Computed values

compound; case; functional; remark; result
reaction Rh(acac)(cod)* → Rh(cyclo[CH2CH2CHCHCH2CHCHCH])(acac)* + H* on Rh(111) precovered with 4.5 C2H5 per nm²; 1.57 nm² cell, acac: acetylacetonate, cod: 1,5-cyclooctadiene; harmonic transition-state theory on RPBE//rev-vdW-DF2; "may be too fast, as any rise to the separated fragments isn't counted; the reactant is unbound in this method, so this means little"; "log10(kf/s⁻¹) at 200 °C -0.9; log10(kf/s⁻¹) at 300 °C 1.4; log10(kf/s⁻¹) at 400 °C 3.1"
reaction Ru(Me-amd)2(CO)2* → Ru(CH3NC(CH3)NCH2)(Me-amd)(CO)2* + H* on Ru(10-15) precovered with 5.9 CH3 per nm²; 1.69 nm² cell, Me-amd: N,N'-dimethylacetamidinate; harmonic transition-state theory on r²SCAN+rVV10//rev-vdW-DF2; "the same calculation in rev-vdW-DF2 missed its lab check on clean surfaces' barriers; the layer rearranges into a higher form than its reference, and a lower one may exist; the search may have missed a lower arrangement of the layer; may be too fast, as any rise to the separated fragments isn't counted"; "log10(kf/s⁻¹) at 200 °C 2.3; log10(kf/s⁻¹) at 300 °C 4.3; log10(kf/s⁻¹) at 400 °C 5.7; log10 of the reactive sticking coefficient at 300 °C, neglecting site blocking by the layer -0.3"
the reaction Co(CO)2(NO)* → Co(CO)2* + NO* on Co/Si-terminated CoSi2(110); -; harmonic transition-state theory on optB88-vdW//rev-vdW-DF2; the same calculation in rev-vdW-DF2 missed its lab check on barriers; "log10(kf/s⁻¹) at 200 °C 6.9; log10(kf/s⁻¹) at 300 °C 8.2; log10(kf/s⁻¹) at 400 °C 9.0"
decomposition of surface-bound N₂H₄ to surface-bound NH₂NH and H on Ir(111) with 7.8 coadsorbed Cl atoms per nm²; 1.03 nm² surface supercell; harmonic transition-state theory on rev-vdW-DF2; "this method missed its lab check on clean surfaces' barriers; the layer rearranges into a higher form than its reference, and a lower one may exist; the barrier may be too high, as the path starts above the reactants' lowest state; the search may have missed a lower arrangement of the layer"; "log10(kf/s⁻¹) at 200 °C -2.5; log10(kf/s⁻¹) at 300 °C 0.3; log10(kf/s⁻¹) at 400 °C 2.3"